DFT results

| Formula | Theory | Remark | Result |
|---|---|---|---|
| a single Al adatom on Si(111), with one F on each top Si atom | transition-state theory on rev-vdW-DF2 with r2SCAN+rVV10's prefactor | the same calculation in r2SCAN+rVV10 missed its lab check on barriers; an idealized termination; only a scale, as the barrier is under 3 kT | rate per path of hopping in the easiest direction (25 °C) 8.2e+11 s⁻¹; rate per path of hopping in the easiest direction (100 °C) 9.8e+11 s⁻¹; rate per path of hopping in the easiest direction (250 °C) 1.2e+12 s⁻¹; rate per path of hopping in the easiest direction (400 °C) 1.3e+12 s⁻¹ |
| single tungsten adatom on rhodium (111) subjected to 1.5% in-plane biaxial compression | transition-state theory on RPBE with PBEsol's prefactor | not checked against measurements | rate per path of hopping in the easiest direction (25 °C) 270000 s⁻¹; rate per path of hopping in the easiest direction (100 °C) 6.9e+06 s⁻¹; rate per path of hopping in the easiest direction (250 °C) 2.8e+08 s⁻¹; rate per path of hopping in the easiest direction (400 °C) 2.2e+09 s⁻¹ |
| individual nickel adatom on the surface of monolayer 1T-PtSe2 | transition-state theory on rev-vdW-DF2 with r2SCAN+rVV10's prefactor | the same calculation in r2SCAN+rVV10 missed its lab check on barriers | rate per path of hopping in the easiest direction (25 °C) 4.8e+06 s⁻¹; rate per path of hopping in the easiest direction (100 °C) 7.8e+07 s⁻¹; rate per path of hopping in the easiest direction (250 °C) 1.9e+09 s⁻¹; rate per path of hopping in the easiest direction (400 °C) 1.1e+10 s⁻¹ |
| isolated V adatom on Au(100) | transition-state theory on r2SCAN+rVV10 | this method missed its lab check on barriers | rate per path of hopping in the easiest direction (25 °C) 0.012 s⁻¹; rate per path of hopping in the easiest direction (100 °C) 11 s⁻¹; rate per path of hopping in the easiest direction (250 °C) 25000 s⁻¹; rate per path of hopping in the easiest direction (400 °C) 1.8e+06 s⁻¹ |
| a single Al adatom on Pd(100) | transition-state theory on RPBE with PBEsol's prefactor | the same calculation in r2SCAN+rVV10 missed its lab check on barriers; the slab's magnetism may be an artefact | rate per path of hopping in the easiest direction (25 °C) 3.4e-07 s⁻¹; rate per path of hopping in the easiest direction (100 °C) 0.0027 s⁻¹; rate per path of hopping in the easiest direction (250 °C) 74 s⁻¹; rate per path of hopping in the easiest direction (400 °C) 21000 s⁻¹ |
| single Co adatom on the Ru_0.75W_0.25 top layer of Ru(0001) | transition-state theory on PBEsol with r2SCAN+rVV10's prefactor | not checked against measurements; the added element's arrangement is assumed | rate per path of hopping in the easiest direction (25 °C) 1.6e+07 s⁻¹; rate per path of hopping in the easiest direction (100 °C) 1.8e+08 s⁻¹; rate per path of hopping in the easiest direction (250 °C) 2.8e+09 s⁻¹; rate per path of hopping in the easiest direction (400 °C) 1.3e+10 s⁻¹ |
| isolated Al adatom on clean m-ZrO2(-111) | transition-state theory on PBEsol with r2SCAN+rVV10's prefactor | the same calculation in r2SCAN+rVV10 missed its lab check on barriers | rate per path of hopping in the easiest direction (25 °C) 0.0060 s⁻¹; rate per path of hopping in the easiest direction (100 °C) 7.0 s⁻¹; rate per path of hopping in the easiest direction (250 °C) 22000 s⁻¹; rate per path of hopping in the easiest direction (400 °C) 2e+06 s⁻¹ |
| a single Co adatom on Ir(111) with a quarter monolayer of Cl | transition-state theory on PBEsol | not checked against measurements; a lower route may have been missed; it has partly or wholly broken a bond of the surface; the added element's arrangement is assumed; the prefactor is assumed, and may be tenfold off | rate per path of hopping in the easiest direction (25 °C) 2600 s⁻¹; rate per path of hopping in the easiest direction (100 °C) 250000 s⁻¹; rate per path of hopping in the easiest direction (250 °C) 4.9e+07 s⁻¹; rate per path of hopping in the easiest direction (400 °C) 9.8e+08 s⁻¹ |
| a single C adatom on Mo(100) | transition-state theory on PBEsol | the same calculation in r2SCAN+rVV10 missed its lab check on barriers; probably depends on the cell's size | rate per path of hopping in the easiest direction (25 °C) 8.3e-19 s⁻¹; rate per path of hopping in the easiest direction (100 °C) 1.5e-12 s⁻¹; rate per path of hopping in the easiest direction (250 °C) 2.1e-05 s⁻¹; rate per path of hopping in the easiest direction (400 °C) 0.20 s⁻¹ |
| single Ta atom adsorbed on Pt(100) | transition-state theory on r2SCAN+rVV10 | this method missed its lab check on barriers; the adatom is metastable, as it's lower once it enters or rearranges the surface | rate per path of hopping in the easiest direction (25 °C) 1.1e-25 s⁻¹; rate per path of hopping in the easiest direction (100 °C) 3.6e-18 s⁻¹; rate per path of hopping in the easiest direction (250 °C) 1.3e-09 s⁻¹; rate per path of hopping in the easiest direction (400 °C) 7.4e-05 s⁻¹ |
| single S atom adsorbed on Al(111) | transition-state theory on PBEsol with r2SCAN+rVV10's prefactor | the same calculation in r2SCAN+rVV10 missed its lab check on barriers | rate per path of hopping in the easiest direction (25 °C) 42000 s⁻¹; rate per path of hopping in the easiest direction (100 °C) 1.8e+06 s⁻¹; rate per path of hopping in the easiest direction (250 °C) 1.3e+08 s⁻¹; rate per path of hopping in the easiest direction (400 °C) 1.3e+09 s⁻¹ |
| Cu monomer on monolayer WS2 | transition-state theory on rev-vdW-DF2 with r2SCAN+rVV10's prefactor | the same calculation in r2SCAN+rVV10 missed its lab check on barriers | rate per path of hopping in the easiest direction (25 °C) 9.3e+09 s⁻¹; rate per path of hopping in the easiest direction (100 °C) 3.2e+10 s⁻¹; rate per path of hopping in the easiest direction (250 °C) 1.3e+11 s⁻¹ |